Task: estimate the SOGGA result for HfCu2Ba2SeS4 in C2/m.
Answer: mixing enthalpy with respect to C2/m Ba2Cu2HfS5 and C2/m Ba2Cu2HfSe5 12.52 meV per atom